Calculated properties

| crystal | symmetry | system | method | mean distance from the doped site to its 3 nearest neighbours [Å] | change in volume per atom [%] |
|---|---|---|---|---|---|
| α-As₂Te₃ | C2/m, #12 | Fe-for-Te substitution (FeTe) (site 3 of 3), 1 of 18 replaced | r2SCAN+rVV10 | 2.526 | -3.087 |